Computed values

Within r2SCAN+rVV10, F5Hg2Si (Cm, No. 8) is found to have an absorption of a small sphere in water (400 to 700 nm) of 40 μm²/μm³ and an absorption of a small sphere in water (700 to 1350 nm) of 0.46 μm²/μm³.